{"compound": "β-Si3N4(0001) surface terminated with 6.0 OH nm⁻² and 6.0 NH nm⁻²", "system": "reaction OH* + Hacac → acac* + H2O (Hacac = acetylacetone (enol)), surface cell area 1.50 nm²", "method": "r2SCAN+rVV10", "remark": "this method missed its lab check on barriers; the slab has a lower form", "reaction barrier from the adsorbed state [eV]": 2.11, "apparent activation energy relative to the separated reactants [eV]": 1.31}
{"compound": "Si-terminated tetragonal MoSi2(112) with Mo substituted for one first-layer Si atom", "method": "rev-vdW-DF2", "remark": "this method missed its lab check on pure metals", "formation energy of substitutional Mo on the Si site (referenced to the elemental solids) [eV]": 2.09, "energy of segregation from the corresponding site 4.4 Å deep to this site (negative if favorable) [eV]": -0.15}
{"compound": "the gas-phase ion-pair formation e⁻ + GeCl3(OCH2CF3) → GeCl3⁻ + OCH2CF3⁺ (rearranged) + e⁻", "method": "PBE0-D3(BJ)//ωB97X-D3(BJ)", "remark": "not checked against measurements", "0 K thermochemical threshold energy [eV]": 7.63}
{"compound": "a-HfO2 with an OH site density of 6.7 sites/nm²", "system": "bis(cyclopentadienyl)dimethylhafnium adsorbed on a full inhibitor layer of acetic acid (bound by AcOH + OH* → C2H3O2* + H2O; 6.7 per nm²), surface cell area 1.19 nm²", "method": "ωB97M-V//r2SCAN+rVV10", "remark": "not checked against measurements; one patch of a glass that a learned potential made", "adsorption energy for molecular (undissociated) adsorption, negative if favourable [eV]": -0.95}
{"compound": "ZnInGaO4", "space_group": "#160", "system": "Rh dopant on an In site (RhIn)", "method": "DD-RSH-CAM", "zero-phonon line for electron capture in charge state +1 [eV]": 2.47, "Franck–Condon relaxation energy on electron trapping by the +1 charge state [eV]": 0.82, "average vibrational quantum for electron capture by a centre of charge +1 [meV]": 70, "Huang–Rhys factor (lower bound) for electron capture in the +1 charge state": 11.6, "classical nonradiative multiphonon (NMP) barrier for electron capture in charge state +1 [eV]": 0.83, "free-to-bound emission peak (radiative electron capture, initial q = +1) [eV]": 1.65}
{"compound": "α-cristobalite SiO2(101) with 4.9 single silanols per nm²", "system": "reaction Al-O-H* + HfCl4 → Al-O-HfCl3* + HCl (next cycle's ligand exchange; following O-H* + AlMe3 → O-AlMe2* + CH4 and then O-AlMe2* + H2O → O-AlMe(OH)* + CH4 and then O-AlMe(OH)* + H2O → O-Al(OH)2* + CH4; the grafted Al is bonded to one O and one OH of the surface), 1.63 nm² cell", "method": "ωB97M-V//r2SCAN+rVV10", "remark": "r2SCAN+rVV10 missed its lab check on barriers", "energy barrier measured from the adsorbed state [eV]": 1.06, "TS energy vs. separated reactants [eV]": -0.77, "reverse barrier from the adsorbed products [eV]": 0.04, "energetic span δE, max(Ej − Ei) with state j after state i, desorption included [eV]": 1.34}
{"compound": "α-Ge", "system": "H–Al defect pair (H_i–Al_Ge), at the measured lattice, charge 0, atom: Ge with 1 H at 1.59 Å and 3 Ge at 2.43 to 2.44 Å, 1.6 Å from the defect", "method": "PBEsol ΔSCF on r2SCAN geometries", "remark": "such values missed their lab check; one k-point can split like atoms by about 0.3 eV", "Ge 2p core-level binding energy shift from the defect-free crystal [eV]": 0.38}
{"compound": "gas-phase ion-pair formation e⁻ + SnMe3(SiCl3) → SnMe3⁺ + SiCl3⁻ + e⁻", "method": "r2SCAN-D4//ωB97X-D3(BJ)", "remark": "not checked against measurements", "0 K thermochemical threshold energy [eV]": 6.48}
{"compound": "amorphous MoO3 with 4.1 OH per nm² (a model of molybdenum's native oxide)", "system": "reaction Mo(NtBu)2(NMe2)2 → Mo(NtBu)2(NMe2)* + NMe2* (Mo(NtBu)2(NMe2)2 = bis(tert-butylimido)bis(dimethylamido)molybdenum), 1.46 nm² cell", "method": "optB88-vdW//r2SCAN+rVV10", "remark": "not checked against measurements; one patch of a glass that a learned potential made", "reaction energy from the separated reactants to the adsorbed products [eV]": -2.04}
{"compound": "baddeleyite (ZrO2)", "system": "Ni_i diffusion, path: the lowest for long-range travel within one plane, charge 0", "method": "DFT-PBEsol", "remark": "not checked against measurements", "migration energy [eV]": 1.76, "migration volume (positive if pressure raises the barrier) [Å³]": 7.4, "rate of change of the diffusion barrier with equibiaxial tensile strain in the (001) plane [meV/%]": -99, "strain coefficient of the migration energy under uniaxial tension along [100] [meV/%]": -54}
{"compound": "Y–Ti co-doped polar o-phase HfO2 (Pca2_1) with Y on 12.5% and Ti on 6.25% of cation sites, compensated by vacancies on 3.12% of O sites", "system": "fully relaxed Hf26Y4Ti2O62 supercell, one special quasi-random structure", "method": "r2SCAN+rVV10", "remark": "the polar phase is strongly distorted", "average dynamical charge of Y, Born (transverse) [e]": 4.00, "average dynamical charge of Hf, Born (transverse) [e]": 5.17, "average dynamical charge of Ti, Born (transverse) [e]": 4.82, "average dynamical charge of O, Born (transverse) [e]": -2.58}
{"compound": "amorphous Al2O3 with 7.2 OH per nm²", "system": "reaction GeH4 → GeH3* + H*, 1.11 nm² cell, gas at 10 Pa", "method": "transition-state theory on HSE06-D3(BJ)//r2SCAN+rVV10", "remark": "r2SCAN+rVV10 missed its lab check on sticking probabilities; includes a surface proton's move; one patch of a glass that a learned potential made; the slab has a lower form; with estimated vibrations", "log10(k/s⁻¹) from the adsorbed state at 250 °C": -0.4}
{"compound": "gas-phase reaction [MoF5]2 → 2 MoF5", "method": "CCSD(T)//PBE0-D3(BJ)", "remark": "not checked against measurements; a ground state's spin is unsure", "dissociation enthalpy at 298 K [kJ mol⁻¹]": 134.3}
{"compound": "amorphous phase of In-Ga-Zn-O with 3:1:2 cation stoichiometry", "system": "O atom (neighbours Zn at 1.95 Å (which has 4 O), In at 2.06 Å (6 O), In at 2.08 Å (5 O)), quenched structure 7, no defects", "method": "HSE06 ΔSCF on r2SCAN geometries", "remark": "not checked against measurements; a learned potential made the glass", "core-electron binding energy shift ΔCEBE of O 1s from the O mean in the defect-free film [eV]": -0.38}
{"compound": "gas-phase reaction InMe2(NEtMe) → InHMe2 + MeN=CHMe", "method": "ωB97M-V//PBE0-D3(BJ)", "remark": "not checked against measurements", "enthalpy of activation at 298 K (one step) [kJ mol⁻¹]": 130.8, "Δ‡G (one step, 298 K, 1 bar) [kJ mol⁻¹]": 135, "Δ‡G (one step, 500 K, 1 bar) [kJ mol⁻¹]": 136, "Δ‡G (one step, 700 K, 1 bar) [kJ mol⁻¹]": 137}
{"compound": "OH⁻ attack on a WO2(OH)-OWO2OH cluster representing WO3 with W–O bond rupture in aqueous medium", "system": "1 further explicit water, etchant at 1 mol/L, hydrolysis", "method": "ωB97M-V/SMD//B3LYP-D4", "remark": "this method missed its lab check; includes the metal's uptake of water; the metal may hold too few waters; with so few waters the separated reactants lie too high, so the etchant seems too reactive; forms with a further bridge, which can be much lower, were left out", "ΔG of the reactant complex vs. separated reactants (25 °C) [kJ mol⁻¹]": -105.2, "Gibbs energy of activation Δ‡G from separated reactants (tungsten–oxygen bond cleavage, T = 25 °C) [kJ mol⁻¹]": -99.6, "relative Gibbs energy of the post-reaction complex (25 °C, separated reactants as zero) [kJ mol⁻¹]": -105.1}
{"compound": "gas-phase dissociation BCl2(NMe2) → BCl2 + NMe2", "method": "PBE0-D3(BJ)//ωB97X-D3(BJ)", "remark": "not checked against measurements", "bond dissociation energy at 0 K [eV]": 5.19}
{"compound": "adsorbed Pt(CH2CHCH2)2 on the Si-terminated (011) facet of PtSi (axes chosen so that b < a < c)", "method": "RPBE//rev-vdW-DF2", "remark": "the same calculation in rev-vdW-DF2 missed its lab check on binding energies", "adsorption free energy in the harmonic approximation at 200 °C and 10 Pa [eV]": -1.01, "adsorption free energy in the harmonic approximation at 300 °C and 10 Pa [eV]": -0.73, "adsorption free energy in the harmonic approximation at 400 °C and 10 Pa [eV]": -0.45}
{"compound": "clean Mo(110)", "system": "reaction C5H9O* → C4H9* + CO* at a full inhibitor layer of pivalic acid (bound by tBuCOOH → C5H9O* + O* + ½ H2; 2.6 per nm²), surface cell area 1.54 nm²", "method": "transition-state theory on r2SCAN+rVV10", "remark": "this method missed its lab check on layers' densities and losses; faster ways of decomposing weren't searched; the product can fall back, so it assumes a further step that takes 1 s; the products may lie far above their lowest places", "common logarithm of the net per-site reaction rate in s⁻¹ at 150 °C, competition from other reactions ignored": -19.6, "common logarithm of the net per-site reaction rate in s⁻¹ at 250 °C, competition from other reactions ignored": -15.9, "common logarithm of the net per-site reaction rate in s⁻¹ at 350 °C, competition from other reactions ignored": -13.3, "common logarithm of the net per-site reaction rate in s⁻¹ at 450 °C, competition from other reactions ignored": -11.4}
{"compound": "(CH3)2NNH2 adsorbate on Ir(111)", "method": "detailed balance with unit sticking on rev-vdW-DF2", "remark": "this method missed its lab check on binding energies", "desorption rate constant at 200 °C, log10(k/s⁻¹)": -0.4, "desorption rate constant at 300 °C, log10(k/s⁻¹)": 2.8, "desorption rate constant at 400 °C, log10(k/s⁻¹)": 5.0}
{"compound": "amorphous phase of In-Ga-Zn-O with 2:3:1 cation stoichiometry", "system": "O vacancy holding two H (charge +1; as H2; the missing O was bonded to 1 In, 2 Ga and 1 Zn; nearest metals Ga at 2.1 Å, Ga at 2.3 Å, In at 2.4 Å, Zn at 2.8 Å and Ga at 3.4 Å)", "method": "HSE06 on r2SCAN geometries", "remark": "not checked against measurements; a learned potential made the glass; this form is never the stable one in HSE06", "rms EPR linewidth ΔB_rms (whole pattern, In, Ga and H hyperfine structure) [mT]": 112.9, "RMS field spread σB of the whole In, Ga and H EPR hyperfine pattern about its center of gravity (largest single-nucleus contribution excluded) [mT]": 54.3, "PR_spin (fraction of cell, ≈170 atoms)": 0.030}
{"compound": "NiAl", "space_group": "#221", "system": "freestanding NW (wire axis ∥ [111], D = 1.07 nm), longitudinal transport at 300 K, one 38-atom Al19Ni19 unit per period", "method": "RPBE on rescaled r2SCAN geometries", "remark": "not checked against measurements", "ballistic electrical conductance for a chemical potential shift of -0.2 eV [G₀]": 9.38, "ballistic electrical conductance for a chemical potential shift of -0.1 eV [G₀]": 11.4, "ballistic electrical conductance for a chemical potential shift of +0.1 eV [G₀]": 9.84, "ballistic electrical conductance for a chemical potential shift of +0.2 eV [G₀]": 12.5}
{"compound": "interstitial oxygen in amorphous indium gallium zinc oxide (In:Ga:Zn = 10:1:1)", "system": "at a site where it rests at charge 0 as a peroxide ion, with O bonded to In at 2.24 Å, Ga at 2.26 Å, In at 2.27 Å, and O bonded to In at 2.14 Å, In at 2.29 Å", "method": "DD-PBE0", "remark": "a learned potential made the glass; not checked against measurements, and a related check on crystals missed; a single hole may be bound too weakly; one site in one model", "(0/-) acceptor level below the conduction band [eV]": 0.44, "(-/2-) double acceptor level below the conduction band [eV]": 1.12, "(0/-) acceptor level above the valence band [eV]": 2.27, "(-/2-) double acceptor level above the valence band [eV]": 1.60}
{"compound": "TiO2:W (rutile, 2 W_Ti and 1 V_Ti in 8 formula units)", "system": "most stable configuration found, fully relaxed, C2/m symmetry, ideal rutile axes, a ≤ b", "method": "PBEsol on r2SCAN+rVV10 geometries", "remark": "this method missed its lab check; its symmetry isn't settled", "clamped-ion permittivity ε∞,a": 6.72, "high-frequency relative permittivity ε∞ in the b direction": 6.72, "optical dielectric constant along the c axis": 7.08}
{"compound": "clean W(110)", "system": "reaction Mo(C6H6)2 → C12H11Mo* + H* (by C-H scission) at a full inhibitor layer of (dimethylamino)trimethylsilane (bound by SiMe3(NMe2) → SiC5H14N* + ½ H2; 2.0 per nm²), surface cell area 1.48 nm²", "method": "r2SCAN+rVV10", "remark": "the inhibitors move aside, over an unknown barrier", "reacting C-H distance at the transition state [angstrom]": 1.44, "reacting H-W distance at the transition state [angstrom]": 1.88, "reacting C-W distance at the transition state [angstrom]": 2.32}
{"compound": "gaseous CaF2", "system": "name: calcium difluoride", "method": "binary-encounter-Bethe (BEB) theory on Hartree-Fock orbitals with an ωB97M-V threshold", "remark": "not checked against measurements", "kiz (Maxwellian, Te = 2 eV) [m³/s]": 6.4e-17, "kiz (Maxwellian, Te = 3 eV) [m³/s]": 6.9e-16, "kiz (Maxwellian, Te = 5 eV) [m³/s]": 5.3e-15, "kiz (Maxwellian, Te = 10 eV) [m³/s]": 3.1e-14}
{"compound": "reaction 4 RuAl(s) + Ru(acac)2(CO)2(g) → 2 Al2O3(s) + 5 Ru(s) + 17/2 C(s) + 7/2 CH4(g)", "system": "acac: acetylacetonate", "method": "rev-vdW-DF2", "remark": "this method missed its lab check, putting depositions too far uphill", "reaction energy (electronic) [eV]": -18.55, "reaction Gibbs energy at 200 °C with all gaseous species at partial pressures of 1 bar [eV]": -19.09, "reaction Gibbs energy at 300 °C with all gaseous species at partial pressures of 1 bar [eV]": -19.15, "reaction Gibbs energy at 400 °C with all gaseous species at partial pressures of 1 bar [eV]": -19.19}
{"compound": "an isolated pair of neutral Br and Hf atoms", "system": "lowest electronic state found, relative to the separate atoms", "method": "scalar-relativistic r2SCAN", "remark": "not checked against measurements; lacks spin-orbit coupling, which matters here", "interatomic potential energy U(r) at r = 1.8 Å [eV]": 2.593, "interatomic potential energy U(r) at r = 2 Å [eV]": -2.096, "interatomic potential energy U(r) at r = 2.2 Å [eV]": -3.969}
{"compound": "an isolated pair of neutral Fe and Sn atoms", "system": "lowest electronic state found, relative to the separate atoms", "method": "scalar-relativistic Hartree-Fock", "remark": "not checked against measurements", "interatomic potential energy U(r) at r = 2.2 Å [eV]": 0.683}
{"compound": "Σ9 (221)[1-10] symmetric tilt grain boundary in bcc Ta", "method": "DFT-r2SCAN", "remark": "this method missed its lab check", "grain boundary energy (γgb) [J m-2]": 1.327, "interfacial excess volume per unit area [angstrom]": 0.14}
{"compound": "Hf at the Σ3 symmetric tilt boundary with (111) boundary plane and [1-10] tilt axis in fcc Cu", "system": "1 solute atom per 0.66 nm²", "method": "RPBE", "remark": "only its sign in r2SCAN was checked against measurements", "effect of solute on work of separation, per solute atom, Rice-Wang (positive = cohesion-enhancing, negative = embrittling), ground-state solute site on either fracture surface [eV]": -0.14}
{"compound": "Al(CH3CH(CH2)CH3)F(ad) dissociation to Al(CH3CH(CH2)CH3)(ad) + F(ad) over CoAl(110) (Al/Co termination)", "method": "harmonic transition-state theory on optB88-vdW//rev-vdW-DF2", "remark": "the same calculation in rev-vdW-DF2 missed its lab check on barriers", "log10 of the forward rate coefficient in s⁻¹ at 200 °C": 6.2, "log10 of the forward rate coefficient in s⁻¹ at 300 °C": 7.3, "log10 of the forward rate coefficient in s⁻¹ at 400 °C": 8.1, "log₁₀(k_−1/s⁻¹), reverse step, per site with θ = 1 for each reacting adsorbate, T = 300 °C": 12.2}